Relaxed structures from a DFT study of these cases:
- a 2-atom Mn cluster on monolayer 1T-PtSe2
- a single Mn adatom on monolayer 1T-PtSe2
- a 3-atom Mn cluster on monolayer 1T-PtSe2
- a 4-atom Mn cluster on monolayer 1T-PtSe2
- a 5-atom Mn cluster on monolayer 1T-PtSe2
- a 6-atom Mn cluster on monolayer 1T-PtSe2

They can include metastable forms and reference structures, such as a clean host or a free molecule. Learned potentials proposed many of the starting structures, and made any amorphous part.

A slab (Mn3Pt16Se32, net moment 5 μB), relaxed in r2SCAN+rVV10:
51
Lattice="14.7368 0 0 7.3684 12.7624 0 0 0 21.2" pbc="T T F"
Se 20.278 10.869 1.102
Pt 11.546 0 1.674
Pt 21.649 12.752 1.701
Se 9.241 11.736 1.914
Se 16.557 11.737 1.92
Se 11.054 2.344 2.017
Se 14.742 2.335 2.033
Se 7.428 8.387 1.972
Se 18.363 8.386 1.974
Se 11.053 8.517 2.009
Se 14.735 8.513 2.011
Se 12.896 11.743 2.023
Se 5.525 5.281 2.13
Se 9.226 5.269 2.102
Se 12.897 5.298 2.096
Se 16.562 5.268 2.109
Se 3.69 2.181 2.151
Se 7.359 2.177 2.151
Pt 5.528 9.39 3.204
Pt 9.192 9.587 3.295
Pt 12.894 9.595 3.334
Pt 16.596 9.581 3.297
Pt 3.688 0.039 3.411
Pt 7.362 0.041 3.417
Pt 7.383 6.358 3.415
Pt 11.055 6.399 3.385
Pt 14.732 6.397 3.392
Pt 18.406 6.358 3.419
Pt 1.873 3.21 3.523
Pt 5.526 3.203 3.503
Pt 9.178 3.208 3.517
Pt 12.891 3.217 3.476
Mn 20.241 11.94 3.75
Mn 10.546 0.173 4.071
Mn 0.403 0.235 4.16
Se 11.024 10.635 4.646
Se 14.763 10.632 4.649
Se 5.527 7.424 4.736
Se 9.224 7.491 4.684
Se 12.892 7.492 4.685
Se 16.564 7.49 4.688
Se 5.525 1.02 4.753
Se 3.7 4.31 4.828
Se 7.355 4.309 4.823
Se 11.048 4.306 4.786
Se 14.736 4.303 4.794
Se 18.446 10.438 4.763
Se 7.341 10.454 4.756
Se 12.857 1.241 5.088
Se 2.311 1.301 5.129
Se 8.737 1.313 5.14

A slab (Mn3Pt16Se32, net moment 5 μB), relaxed in r2SCAN+rVV10:
51
Lattice="14.7368 0 0 7.3684 12.7624 0 0 0 21.2" pbc="T T F"
Se 11.049 2.436 1.746
Se 7.362 2.122 1.942
Se 9.205 5.364 1.882
Se 12.917 5.392 1.876
Se 11.099 8.53 1.89
Se 3.673 2.124 1.962
Se 14.711 2.059 2.017
Se 5.508 5.323 1.982
Se 16.595 5.313 1.987
Se 14.786 8.541 1.975
Se 7.343 8.558 1.99
Se 9.15 11.73 2.001
Se 12.91 11.709 1.958
Se 16.671 11.666 2.146
Se 18.454 8.518 2.154
Se 20.16 11.658 2.225
Pt 9.206 3.275 3.218
Pt 12.886 3.263 3.228
Pt 11.065 6.412 3.208
Pt 9.268 9.562 3.246
Pt 3.676 0 3.283
Pt 11.021 0.176 3.329
Pt 5.523 3.182 3.288
Pt 16.567 3.174 3.299
Pt 7.37 6.397 3.267
Pt 14.742 6.39 3.272
Pt 12.917 9.578 3.271
Pt 14.727 12.755 3.31
Pt 3.686 6.343 3.368
Pt 22.083 12.747 3.425
Pt 5.531 9.502 3.522
Pt 16.592 9.529 3.466
Se 11.049 4.316 4.534
Se 5.506 1.059 4.606
Se 9.085 1.208 4.641
Se 3.677 4.202 4.637
Se 7.364 4.278 4.596
Se 14.724 4.266 4.605
Se 9.242 7.439 4.564
Se 12.893 7.447 4.579
Se 11.079 10.625 4.594
Se 1.868 1.07 4.652
Se 5.565 7.313 4.732
Se 16.542 7.343 4.71
Se 14.71 10.642 4.674
Se 12.857 1.158 4.777
Se 7.488 10.564 4.758
Se 18.424 10.045 5.236
Mn 18.029 12.488 5.825
Mn 20.436 11.666 5.998
Mn 18.544 10.696 7.702

A slab (Mn3Pt16Se32, net moment 5 μB), relaxed in r2SCAN+rVV10:
51
Lattice="14.7368 0 0 7.3684 12.7624 0 0 0 21.2" pbc="T T F"
Se 11.039 2.327 1.758
Se 14.758 2.255 1.82
Se 12.929 5.382 1.844
Se 7.566 8.359 1.836
Se 9.204 5.326 1.894
Se 16.605 5.369 1.949
Se 11.07 8.557 1.917
Se 3.68 2.112 1.955
Se 7.368 2.093 1.973
Se 5.518 5.321 1.973
Se 14.841 8.602 2.038
Se 9.146 11.691 2.036
Se 12.903 11.72 1.998
Se 20.275 11.632 2.081
Se 18.419 8.61 2.204
Se 16.628 11.642 2.176
Pt 12.898 3.265 3.143
Pt 11.057 0.13 3.247
Pt 9.226 3.192 3.237
Pt 16.575 3.211 3.244
Pt 11.067 6.403 3.19
Pt 3.666 0.002 3.309
Pt 14.723 0.063 3.326
Pt 5.521 3.178 3.284
Pt 7.419 6.33 3.285
Pt 14.741 6.407 3.255
Pt 18.402 6.372 3.347
Pt 5.67 9.457 3.343
Pt 9.235 9.523 3.284
Pt 12.895 9.593 3.296
Pt 7.364 0.005 3.362
Pt 16.56 9.578 3.599
Se 11.076 4.286 4.513
Se 14.715 4.274 4.536
Se 1.821 1.112 4.592
Se 5.502 1.081 4.636
Se 9.241 1.111 4.62
Se 3.671 4.218 4.617
Se 7.386 4.203 4.617
Se 9.256 7.393 4.595
Se 12.879 7.439 4.576
Se 11.042 10.629 4.63
Se 12.882 1.238 4.654
Se 5.583 7.294 4.665
Se 16.534 7.339 4.718
Se 14.622 10.668 4.746
Mn 19.857 11.521 4.776
Se 7.445 10.416 4.987
Se 17.901 10.363 5.723
Mn 5.52 9.261 6.147
Mn 18.847 10.504 7.984

A slab (Mn3Pt16Se32, net moment 5 μB), relaxed in r2SCAN+rVV10:
51
Lattice="14.7368 0 0 7.3684 12.7624 0 0 0 21.2" pbc="T T F"
Se 3.355 1.902 1.624
Se 16.213 5.14 1.602
Se 14.588 2.029 1.741
Se 10.948 2.11 1.914
Se 12.797 5.351 1.933
Se 20.205 11.594 1.939
Se 14.747 8.524 1.963
Se 9.204 11.606 1.963
Se 12.906 11.72 1.985
Se 16.529 11.679 2.001
Se 7.413 2.225 2.081
Se 11.039 8.509 2.086
Se 18.534 8.51 2.07
Se 5.71 5.419 2.189
Se 9.126 5.394 2.253
Se 7.387 8.4 2.273
Pt 16.393 3.09 3.029
Pt 5.431 3.166 3.108
Pt 18.34 6.309 3.059
Pt 12.845 3.162 3.165
Pt 14.691 6.339 3.203
Pt 22.057 12.727 3.184
Pt 10.995 12.757 3.239
Pt 7.375 0.033 3.33
Pt 12.923 9.593 3.326
Pt 16.603 9.566 3.314
Pt 18.395 12.744 3.258
Pt 9.277 3.206 3.441
Pt 11.079 6.402 3.428
Pt 9.242 9.586 3.446
Pt 5.571 9.611 3.471
Pt 7.452 6.426 3.774
Se 3.466 4.129 4.358
Se 1.76 1.06 4.488
Se 12.887 1.061 4.515
Se 14.684 4.199 4.47
Se 16.574 7.351 4.52
Se 5.456 1.125 4.568
Se 14.757 10.645 4.637
Se 9.247 1.034 4.659
Se 11.199 4.234 4.688
Se 12.975 7.465 4.662
Se 11.114 10.694 4.681
Se 18.4 10.676 4.666
Se 7.424 10.764 4.718
Se 9.406 7.551 4.932
Se 8.001 4.365 5.322
Se 5.907 7.877 5.354
Mn 4.077 6.273 5.536
Mn 5.677 3.638 5.58
Mn 6.733 5.966 6.671

A slab (Mn3Pt16Se32, net moment 5 μB), relaxed in PBEsol:
51
Lattice="14.8016 0 0 7.4008 12.8186 0 0 0 21.2933" pbc="T T F"
Se 12.746 11.632 1.816
Se 9.247 5.546 1.888
Se 20.529 11.643 1.884
Se 7.422 2.138 2.004
Se 11.067 2.115 2.034
Se 14.789 2.141 2.018
Se 3.719 2.154 2.007
Se 12.948 5.329 2.022
Se 5.567 5.354 2.047
Se 16.669 5.354 2.012
Se 7.379 8.532 2.021
Se 11.106 8.529 1.974
Se 14.826 8.552 2.013
Se 9.24 11.762 1.971
Se 16.664 11.769 2.007
Se 18.519 8.555 2.05
Pt 9.24 3.252 3.24
Pt 14.742 12.785 3.172
Pt 18.54 12.786 3.243
Pt 1.856 3.207 3.295
Pt 5.558 3.192 3.315
Pt 12.948 3.202 3.329
Pt 3.707 6.413 3.336
Pt 7.415 6.436 3.339
Pt 11.1 6.444 3.302
Pt 14.806 6.413 3.302
Pt 5.582 9.613 3.338
Pt 9.262 9.621 3.258
Pt 12.943 9.609 3.262
Pt 16.644 9.628 3.32
Pt 7.43 12.8 3.299
Pt 11.092 12.813 3.261
Se 5.569 1.022 4.54
Mn 9.158 1.014 4.452
Se 11.107 10.685 4.548
Se 14.769 10.723 4.544
Se 1.871 1.08 4.609
Se 12.986 1.059 4.618
Se 3.698 4.26 4.607
Se 7.417 4.28 4.636
Se 11.108 4.304 4.625
Se 14.815 4.278 4.6
Se 9.273 7.511 4.594
Se 12.97 7.492 4.615
Se 16.642 7.482 4.61
Se 7.442 10.685 4.592
Se 18.519 10.692 4.639
Se 5.547 7.476 4.661
Mn 11.007 0.18 5.838
Mn 9.358 3.03 5.837
Se 9.024 0.936 6.911

A slab (Mn3Pt16Se32, net moment 5 μB), relaxed in rev-vdW-DF2:
51
Lattice="14.8747 0 0 7.4374 12.8819 0 0 0 21.3984" pbc="T T F"
Se 12.803 11.685 1.788
Se 9.291 5.574 1.864
Se 11.165 8.57 1.947
Se 20.629 11.702 1.862
Se 9.288 11.827 1.948
Se 7.468 2.149 2.01
Se 11.112 2.124 2.045
Se 3.738 2.164 1.99
Se 14.858 2.153 2.002
Se 13.012 5.349 2.004
Se 5.592 5.379 2.026
Se 16.751 5.378 1.991
Se 7.412 8.573 1.995
Se 14.9 8.595 1.991
Se 18.609 8.595 2.027
Se 16.75 11.832 2.007
Pt 14.82 12.85 3.209
Pt 1.865 3.223 3.309
Pt 5.583 3.208 3.331
Pt 9.284 3.263 3.295
Pt 3.724 6.444 3.346
Pt 14.879 6.444 3.312
Pt 7.451 6.471 3.345
Pt 11.154 6.477 3.307
Pt 5.611 9.66 3.342
Pt 9.308 9.668 3.257
Pt 13.006 9.656 3.27
Pt 16.724 9.672 3.333
Pt 7.468 12.862 3.309
Pt 11.15 12.876 3.272
Pt 18.625 12.851 3.289
Pt 13.012 3.217 3.351
Mn 9.203 1.009 4.518
Se 5.591 1.028 4.593
Se 14.89 4.301 4.643
Se 9.319 7.553 4.627
Se 7.481 10.734 4.627
Se 11.158 10.735 4.584
Se 14.839 10.769 4.593
Se 1.882 1.084 4.653
Se 13.061 1.064 4.682
Se 3.714 4.282 4.652
Se 7.438 4.315 4.695
Se 11.176 4.34 4.687
Se 5.574 7.514 4.701
Se 13.034 7.529 4.655
Se 16.722 7.516 4.652
Se 18.613 10.728 4.692
Mn 11.079 0.153 5.934
Mn 9.402 3.064 5.923
Se 9.082 0.944 7.011

A slab (Mn4Pt16Se32), relaxed in r2SCAN+rVV10:
52
Lattice="14.7368 0 0 7.3684 12.7624 0 0 0 21.2" pbc="T T F"
Se 13.278 11.481 1.588
Se 11.119 8.446 1.777
Se 14.799 8.43 1.8
Se 18.377 8.458 1.833
Se 9.31 11.661 1.844
Se 7.357 2.132 1.907
Se 16.569 5.226 1.933
Se 5.51 5.298 1.916
Se 9.183 5.298 1.92
Se 3.554 2.133 2.025
Se 12.899 5.203 1.961
Se 7.302 8.602 2.011
Se 16.706 11.721 1.965
Se 11.055 2.09 2.156
Se 14.685 1.992 2.404
Se 20.453 11.852 2.417
Pt 11.192 12.681 3.004
Pt 12.995 9.507 3.097
Pt 5.487 3.2 3.247
Pt 14.74 6.344 3.213
Pt 7.34 6.398 3.235
Pt 11.045 6.368 3.203
Pt 18.414 6.376 3.216
Pt 9.264 9.544 3.19
Pt 16.584 9.53 3.178
Pt 14.781 12.714 3.172
Pt 9.148 3.206 3.312
Pt 20.217 9.567 3.399
Pt 10.981 0.03 3.541
Pt 12.811 3.214 3.527
Pt 16.54 3.249 3.475
Pt 7.7 12.748 3.753
Se 5.568 1.017 4.489
Se 9.224 7.434 4.523
Se 12.899 7.433 4.51
Se 16.561 7.431 4.519
Se 11.185 10.535 4.457
Se 14.751 10.592 4.484
Se 3.731 4.321 4.628
Se 7.309 4.289 4.573
Se 5.483 7.409 4.584
Se 9.023 1.091 4.681
Se 10.913 4.376 4.668
Se 14.669 4.368 4.761
Se 18.297 10.524 4.802
Se 7.747 10.483 5.024
Mn 20.397 11.807 5.113
Se 1.689 1.545 5.355
Se 12.184 1.51 5.352
Mn 10.884 12.752 5.495
Mn 14.298 0.877 6.341
Mn 8.774 11.824 6.808

A slab (Mn4Pt16Se32, net moment 6 μB), relaxed in r2SCAN+rVV10:
52
Lattice="14.7368 0 0 7.3684 12.7624 0 0 0 21.2" pbc="T T F"
Se 5.433 5.227 1.782
Se 16.684 5.21 1.778
Se 18.424 8.499 1.839
Se 9.224 11.859 1.85
Se 12.863 11.864 1.836
Se 3.681 2.088 1.938
Se 7.405 2.152 1.941
Se 9.2 5.304 1.942
Se 12.915 5.284 1.933
Se 7.393 8.495 1.876
Se 14.713 8.495 1.86
Se 16.579 11.723 1.884
Se 20.267 11.718 1.899
Se 14.697 2.144 1.955
Se 11.053 2.152 1.976
Se 11.053 8.408 1.982
Pt 14.768 6.373 3.146
Pt 7.363 0.006 3.225
Pt 1.841 3.189 3.232
Pt 5.522 3.192 3.22
Pt 3.685 6.358 3.152
Pt 7.343 6.376 3.165
Pt 5.522 9.563 3.178
Pt 9.198 9.552 3.171
Pt 12.914 9.553 3.162
Pt 16.583 9.567 3.165
Pt 18.42 12.76 3.244
Pt 3.681 0.032 3.281
Pt 9.194 3.199 3.302
Pt 12.906 3.195 3.312
Pt 7.369 12.759 3.25
Pt 11.061 6.394 3.37
Se 3.684 4.267 4.526
Se 5.522 7.44 4.498
Se 16.577 7.443 4.486
Mn 13.063 7.488 4.548
Se 11.057 10.55 4.54
Se 7.375 10.591 4.519
Se 14.732 10.608 4.498
Se 18.417 10.607 4.514
Se 9.203 1.033 4.592
Se 12.892 1.032 4.605
Se 1.82 1.072 4.608
Se 5.55 1.074 4.594
Se 7.336 4.3 4.558
Se 14.762 4.312 4.561
Mn 9.055 7.492 4.558
Se 11.049 4.218 4.688
Mn 11.057 6.222 6.21
Mn 11.061 8.993 6.549
Se 9.12 7.532 7.001
Se 13.001 7.53 6.992

A slab (Mn4Pt16Se32, net moment 9 μB), relaxed in r2SCAN+rVV10:
52
Lattice="14.7368 0 0 7.3684 12.7624 0 0 0 21.2" pbc="T T F"
Se 9.213 5.449 1.914
Se 7.354 8.5 1.938
Se 11.075 8.5 1.944
Se 12.803 11.646 1.939
Se 20.378 11.635 1.914
Se 9.215 11.722 1.944
Se 3.681 2.111 2.006
Se 7.383 2.114 2.038
Se 11.028 2.113 2.038
Se 14.737 2.116 2.003
Se 5.538 5.337 1.998
Se 12.886 5.323 2.004
Se 16.579 5.318 2.006
Se 14.721 8.514 2.007
Se 18.444 8.509 1.998
Se 16.575 11.717 2.038
Pt 1.841 3.187 3.329
Pt 5.523 3.194 3.338
Pt 9.206 3.224 3.308
Pt 12.893 3.19 3.342
Pt 3.689 6.384 3.328
Pt 7.382 6.422 3.306
Pt 11.043 6.419 3.308
Pt 14.733 6.382 3.329
Pt 5.569 9.563 3.306
Pt 9.213 9.573 3.259
Pt 12.857 9.563 3.318
Pt 16.58 9.568 3.338
Pt 7.396 12.735 3.307
Pt 11.026 12.734 3.317
Pt 14.71 12.747 3.322
Pt 18.447 12.741 3.308
Se 3.681 4.258 4.648
Se 16.581 7.441 4.648
Se 9.213 7.477 4.626
Se 7.397 10.622 4.626
Se 11.024 10.619 4.635
Se 5.473 1.03 4.699
Se 12.943 1.032 4.681
Se 1.84 1.059 4.662
Se 7.367 4.319 4.685
Se 11.049 4.311 4.682
Se 14.74 4.256 4.651
Se 5.534 7.449 4.658
Se 12.89 7.445 4.662
Se 14.681 10.607 4.7
Se 18.477 10.602 4.685
Se 9.18 1.045 4.893
Mn 9.207 3.309 6.169
Mn 14.59 12.679 6.217
Mn 18.525 12.699 6.169
Mn 9.204 1.058 7.626

A slab (Mn4Pt16Se32, net moment 8 μB), relaxed in r2SCAN+rVV10:
52
Lattice="14.7368 0 0 7.3684 12.7624 0 0 0 21.2" pbc="T T F"
Se 9.213 5.335 1.923
Se 7.385 8.502 1.923
Se 11.045 8.504 1.928
Se 3.69 2.123 2.045
Se 14.731 2.123 2.04
Se 7.387 2.238 1.966
Se 11.027 2.227 1.968
Se 5.503 5.304 2.011
Se 12.921 5.305 2.015
Se 16.578 5.325 2.045
Se 14.652 8.491 1.996
Se 18.528 8.468 1.963
Se 12.837 11.634 1.996
Se 20.339 11.627 1.966
Se 9.213 11.728 2.015
Se 16.568 11.694 1.96
Pt 7.373 0 3.244
Pt 16.582 9.576 3.241
Pt 18.413 12.758 3.221
Pt 12.879 3.213 3.349
Pt 9.209 3.272 3.313
Pt 7.376 6.385 3.273
Pt 11.05 6.385 3.278
Pt 5.596 9.53 3.311
Pt 12.829 9.534 3.334
Pt 9.213 9.567 3.277
Pt 7.38 12.738 3.349
Pt 1.841 3.19 3.365
Pt 5.539 3.216 3.354
Pt 3.713 6.38 3.353
Pt 14.711 6.382 3.358
Pt 11.04 12.74 3.359
Se 12.852 1.039 4.645
Se 9.212 7.446 4.587
Se 5.56 1.05 4.661
Se 1.838 1.063 4.694
Se 9.196 1.17 4.743
Se 3.682 4.253 4.697
Se 7.372 4.303 4.658
Se 11.048 4.3 4.658
Se 14.734 4.251 4.694
Se 5.571 7.424 4.657
Se 12.852 7.42 4.668
Se 16.584 7.482 4.66
Se 7.405 10.608 4.657
Se 11.01 10.611 4.667
Se 18.506 10.571 4.738
Se 14.634 10.577 4.806
Mn 16.581 9.67 6.13
Mn 14.822 12.714 6.133
Mn 18.308 12.697 6.109
Mn 16.576 11.705 7.885

A slab (Mn4Pt16Se32, net moment 8 μB), relaxed in r2SCAN+rVV10:
52
Lattice="14.7368 0 0 7.3684 12.7624 0 0 0 21.2" pbc="T T F"
Se 9.214 5.335 1.922
Se 7.386 8.501 1.92
Se 11.045 8.503 1.927
Se 3.691 2.124 2.046
Se 14.731 2.124 2.04
Se 7.386 2.24 1.965
Se 11.027 2.227 1.969
Se 5.502 5.304 2.01
Se 12.922 5.305 2.014
Se 16.579 5.325 2.046
Se 14.654 8.493 1.998
Se 18.529 8.466 1.962
Se 12.839 11.635 1.998
Se 20.339 11.627 1.965
Se 9.213 11.729 2.013
Se 16.567 11.693 1.962
Pt 7.372 0.001 3.245
Pt 16.582 9.574 3.243
Pt 18.413 12.758 3.222
Pt 12.88 3.213 3.35
Pt 9.209 3.272 3.312
Pt 7.376 6.385 3.272
Pt 11.05 6.385 3.277
Pt 5.597 9.529 3.309
Pt 12.828 9.534 3.334
Pt 9.213 9.567 3.276
Pt 7.38 12.738 3.349
Pt 1.841 3.19 3.367
Pt 5.539 3.216 3.355
Pt 3.713 6.38 3.354
Pt 14.712 6.383 3.359
Pt 11.041 12.74 3.358
Se 12.852 1.039 4.645
Se 9.212 7.446 4.586
Se 5.561 1.049 4.663
Se 1.838 1.063 4.694
Se 9.193 1.169 4.74
Se 3.682 4.253 4.698
Se 7.372 4.305 4.658
Se 11.048 4.3 4.657
Se 14.734 4.251 4.694
Se 5.572 7.424 4.657
Se 12.852 7.42 4.667
Se 16.584 7.483 4.663
Se 7.405 10.608 4.655
Se 11.009 10.611 4.667
Se 18.505 10.568 4.735
Se 14.628 10.575 4.811
Mn 16.575 9.686 6.13
Mn 14.825 12.705 6.134
Mn 18.306 12.695 6.105
Mn 16.584 11.706 7.889

A slab (Mn4Pt16Se32), relaxed in r2SCAN+rVV10:
52
Lattice="14.7368 0 0 7.3684 12.7624 0 0 0 21.2" pbc="T T F"
Se 5.412 5.224 1.768
Se 16.695 5.223 1.773
Se 18.425 8.502 1.838
Se 9.232 11.839 1.847
Se 12.873 11.855 1.827
Se 3.68 2.085 1.931
Se 7.404 2.152 1.926
Se 14.698 2.151 1.944
Se 9.218 5.315 1.947
Se 7.404 8.502 1.876
Se 14.707 8.498 1.865
Se 16.581 11.723 1.877
Se 20.267 11.72 1.887
Se 11.058 2.152 1.967
Se 12.893 5.308 1.963
Se 11.05 8.385 2.035
Pt 7.342 6.371 3.142
Pt 14.766 6.374 3.145
Pt 0.005 0.003 3.231
Pt 7.367 0.006 3.218
Pt 1.848 3.193 3.218
Pt 5.519 3.191 3.209
Pt 3.686 6.367 3.158
Pt 5.526 9.568 3.172
Pt 9.198 9.551 3.198
Pt 12.909 9.558 3.174
Pt 16.582 9.569 3.163
Pt 18.422 12.761 3.236
Pt 3.686 0.031 3.272
Pt 9.195 3.195 3.29
Pt 12.908 3.196 3.309
Pt 11.032 6.383 3.449
Se 3.687 4.268 4.523
Se 7.335 4.301 4.542
Se 5.533 7.442 4.49
Se 16.576 7.447 4.487
Se 7.367 10.612 4.518
Se 14.737 10.617 4.498
Se 18.42 10.609 4.507
Se 9.205 1.034 4.582
Se 12.899 1.029 4.594
Se 1.821 1.076 4.593
Se 5.553 1.077 4.584
Se 14.771 4.307 4.554
Mn 9.009 7.487 4.589
Mn 13.075 7.505 4.569
Se 11.06 10.566 4.555
Se 11.042 4.177 4.707
Mn 10.999 6.187 6.229
Mn 11.079 8.951 6.522
Se 9.107 7.537 7.028
Se 12.978 7.486 7.01

A slab (Mn4Pt16Se32, net moment 8.8 μB), relaxed in PBEsol:
52
Lattice="14.8016 0 0 7.4008 12.8186 0 0 0 21.2933" pbc="T T F"
Se 7.39 2.145 2
Se 11.111 2.142 2.007
Se 9.252 5.487 1.97
Se 7.389 8.539 2.007
Se 11.112 8.539 2.006
Se 12.825 11.677 1.965
Se 16.654 11.736 2
Se 20.479 11.678 1.97
Se 9.25 11.763 2.005
Se 3.687 2.123 2.072
Se 14.81 2.126 2.076
Se 16.652 5.342 2.089
Se 5.558 5.362 2.074
Se 12.946 5.354 2.077
Se 14.783 8.541 2.073
Se 18.524 8.542 2.075
Pt 9.249 3.236 3.234
Pt 14.775 12.803 3.226
Pt 18.528 12.801 3.234
Pt 7.414 6.448 3.348
Pt 11.09 6.447 3.347
Pt 5.591 9.606 3.348
Pt 9.251 9.614 3.292
Pt 12.912 9.606 3.345
Pt 7.428 12.79 3.346
Pt 11.074 12.788 3.344
Pt 1.85 3.2 3.379
Pt 5.555 3.202 3.357
Pt 12.945 3.201 3.367
Pt 3.706 6.412 3.38
Pt 14.797 6.412 3.38
Pt 16.652 9.619 3.358
Se 9.253 7.513 4.634
Se 7.433 10.666 4.634
Se 11.071 10.666 4.633
Se 5.555 1.023 4.657
Se 12.947 1.026 4.663
Se 1.851 1.058 4.672
Se 9.244 1.063 4.708
Se 3.711 4.266 4.66
Se 7.438 4.29 4.662
Se 11.062 4.29 4.663
Se 14.793 4.268 4.665
Se 5.561 7.483 4.674
Se 12.943 7.484 4.673
Se 16.652 7.49 4.661
Se 14.765 10.709 4.658
Se 18.536 10.706 4.663
Mn 11.097 0.003 6.012
Mn 9.251 3.198 6.011
Mn 14.794 12.815 6.015
Mn 9.243 1.062 7.31

A slab (Mn4Pt16Se32, net moment 8.9 μB), relaxed in rev-vdW-DF2:
52
Lattice="14.8747 0 0 7.4374 12.8819 0 0 0 21.3984" pbc="T T F"
Se 7.434 2.15 2.008
Se 11.157 2.147 2.012
Se 5.588 5.386 2.05
Se 9.298 5.509 1.953
Se 7.427 8.582 1.984
Se 11.168 8.582 1.985
Se 12.898 11.74 1.957
Se 20.576 11.739 1.954
Se 9.298 11.822 1.985
Se 16.735 11.803 2.008
Se 3.708 2.131 2.05
Se 14.883 2.134 2.052
Se 13.008 5.381 2.052
Se 16.734 5.368 2.062
Se 14.855 8.586 2.05
Se 18.615 8.587 2.05
Pt 9.294 3.253 3.276
Pt 9.297 9.662 3.305
Pt 14.848 12.866 3.275
Pt 18.62 12.863 3.276
Pt 1.859 3.216 3.385
Pt 5.58 3.22 3.372
Pt 13.011 3.218 3.376
Pt 3.724 6.444 3.384
Pt 14.87 6.443 3.385
Pt 7.452 6.481 3.356
Pt 11.144 6.48 3.355
Pt 5.62 9.654 3.357
Pt 12.975 9.654 3.357
Pt 16.734 9.663 3.372
Pt 7.465 12.852 3.356
Pt 11.129 12.851 3.357
Se 5.565 1.036 4.719
Se 13.026 1.036 4.718
Se 1.859 1.063 4.713
Se 3.726 4.29 4.7
Se 7.462 4.324 4.718
Se 11.13 4.322 4.718
Se 14.868 4.29 4.702
Se 5.588 7.52 4.712
Se 13.006 7.519 4.713
Se 16.735 7.523 4.7
Se 9.298 7.55 4.676
Se 7.469 10.719 4.677
Se 11.126 10.718 4.678
Se 14.835 10.742 4.719
Se 18.632 10.741 4.719
Se 9.287 1.066 4.787
Mn 9.296 3.234 6.109
Mn 14.845 12.865 6.124
Mn 18.606 12.874 6.112
Mn 9.291 1.07 7.486

A slab (Mn4Pt16Se32, net moment 5 μB), relaxed in PBEsol:
52
Lattice="14.8016 0 0 7.4008 12.8186 0 0 0 21.2933" pbc="T T F"
Se 16.656 11.748 1.831
Se 7.374 2.245 1.987
Se 11.122 2.249 1.98
Se 9.248 5.397 1.974
Se 7.44 8.523 1.985
Se 11.05 8.52 1.972
Se 14.716 8.471 1.98
Se 18.591 8.473 1.993
Se 12.844 11.719 1.986
Se 20.46 11.709 1.992
Se 5.512 5.316 2.116
Se 12.989 5.32 2.106
Se 9.254 11.796 2.115
Se 3.703 2.135 2.187
Se 14.804 2.136 2.18
Se 16.654 5.341 2.181
Pt 16.651 9.621 3.146
Pt 14.808 12.814 3.14
Pt 18.496 12.816 3.146
Pt 9.25 3.278 3.276
Pt 7.406 6.413 3.319
Pt 11.094 6.413 3.313
Pt 5.611 9.58 3.296
Pt 9.25 9.608 3.318
Pt 12.886 9.577 3.274
Pt 5.573 3.211 3.437
Pt 12.93 3.21 3.427
Pt 3.716 6.423 3.435
Pt 14.786 6.425 3.428
Pt 7.397 12.798 3.433
Pt 11.107 12.796 3.436
Pt 1.851 3.205 3.48
Se 9.248 1.108 4.538
Se 14.766 10.664 4.536
Se 11.062 4.302 4.647
Se 9.252 7.477 4.6
Se 12.906 7.497 4.646
Se 18.543 10.659 4.567
Se 5.703 0.98 4.691
Se 12.801 0.984 4.67
Se 7.443 4.303 4.654
Se 5.595 7.493 4.661
Se 16.649 7.65 4.673
Se 7.41 10.638 4.66
Se 11.097 10.63 4.652
Se 1.85 1.047 4.758
Se 3.719 4.283 4.759
Se 14.781 4.285 4.752
Mn 16.641 10.31 5.945
Mn 17.882 12.473 5.941
Mn 15.314 12.522 5.965
Mn 16.735 11.722 7.811

A slab (Mn4Pt16Se32, net moment 8 μB), relaxed in rev-vdW-DF2:
52
Lattice="14.8747 0 0 7.4374 12.8819 0 0 0 21.3984" pbc="T T F"
Se 9.296 5.405 1.93
Se 7.47 8.568 1.929
Se 11.122 8.568 1.928
Se 16.735 11.81 1.918
Se 7.434 2.23 2.005
Se 11.159 2.228 2.006
Se 14.803 8.542 2.001
Se 18.665 8.543 2.002
Se 12.941 11.77 2.003
Se 20.525 11.771 2.004
Se 3.721 2.146 2.13
Se 14.874 2.146 2.13
Se 5.541 5.346 2.059
Se 13.053 5.346 2.059
Se 16.734 5.371 2.131
Se 9.297 11.852 2.058
Pt 16.734 9.675 3.24
Pt 14.886 12.875 3.244
Pt 18.582 12.875 3.248
Pt 9.297 3.306 3.308
Pt 7.442 6.443 3.3
Pt 11.151 6.443 3.299
Pt 5.653 9.619 3.307
Pt 12.94 9.618 3.305
Pt 9.296 9.656 3.298
Pt 5.594 3.234 3.421
Pt 13 3.233 3.42
Pt 3.739 6.449 3.42
Pt 14.855 6.449 3.42
Pt 7.441 12.862 3.42
Pt 11.153 12.861 3.42
Pt 1.86 3.221 3.458
Se 9.297 7.515 4.61
Se 5.675 1.017 4.731
Se 12.92 1.018 4.73
Se 9.296 1.147 4.698
Se 7.463 4.341 4.685
Se 11.131 4.341 4.685
Se 5.632 7.513 4.684
Se 12.96 7.513 4.683
Se 16.734 7.629 4.73
Se 7.466 10.69 4.684
Se 11.127 10.689 4.683
Se 14.807 10.694 4.691
Se 18.659 10.695 4.695
Se 1.86 1.057 4.77
Se 3.733 4.303 4.771
Se 14.861 4.302 4.77
Mn 16.731 10.134 6.134
Mn 15.294 12.632 6.141
Mn 18.154 12.624 6.15
Mn 16.716 11.786 7.95
